[HSE03] Fe-Co-Sn compound Fe2Co2Sn (R-3m): net magnetic moment μ = 1.88 μB per atom
[WC] Cs2NaMnH6 (P-3m1), spins parallel: net magnetic moment μ = 0.20 μB per atom
[DFT-PBEsol] Zr-Mn-Pd compound ZrMn2Pd9 (P4/mmm), [100] axis strained uniaxially by +1.2%: net magnetic moment μ = 0.71 μB per atom
[DFT-PBEsol] Ni-Cu compound Ni2Cu (P2/m): net magnetic moment μ = 0.27 μB per atom
[DFT-HSE06] manganese sulfide (MnS) (I-4m2): net magnetic moment μ = 0.00 μB per atom
[DFT-PBEsol] TiVO4 (I-4m2), -0.75% biaxial strain in the (001) plane: net magnetic moment μ = 0.16 μB per atom
[LDA+U] Dy-Cu-Ga compound Dy2CuGa (P4/mmm), [001] axis strained uniaxially by -2.25% (remark: not the ground state): net magnetic moment μ = 2.28 μB per atom
[DFT (LDA)] iron nitride (FeN) (I4/mmm): net magnetic moment μ = 0.00 μB per atom
[vdW-DF-cx] Hf2Ir5Mn (Amm2): net magnetic moment μ = 0.41 μB per atom
[DFT-PBEsol] U-Ru-Ga compound U2RuGa8 (P4/mmm) (remark: not the ground state; doubtful): net magnetic moment μ = 0.31 μB per atom
[PBEsol+SOC] calcium chromium iodide (Ca2CrI6) (P-31m), pressurized to 1 GPa: net magnetic moment μ = 0.45 μB per atom
[DFT-PBEsol] Ir-Ni compound Ir5Ni7 (P3m1) (remark: doubtful): net magnetic moment μ = 0.06 μB per atom
[rVV10] TaVSn2Se8 (P-1): net magnetic moment μ = 0.10 μB per atom
[DFT-HSE06] copper manganese indium sulfide (CuMn2InS4) (I-42m): net magnetic moment μ = 0.00 μB per atom
[DFT-PBEsol] Ni-Ru-Co compound NiRu3Co2 (Amm2), under biaxial strain of +3% in the (100) plane: net magnetic moment μ = 0.37 μB per atom
[DFT-PBEsol] Fe-Co-Pt compound Fe5Co4Pt (P4/mmm): net magnetic moment μ = 2.08 μB per atom